DFT results

Compound, Symmetry, System, Theory, Energy relative to the Pm order with 46% unlike pairs [meV/atom]
ordered InP0.375As0.625, Pm, ordered Pm structure with 33% unlike-atom pairs, GFN1-xTB (tight binding), 2.612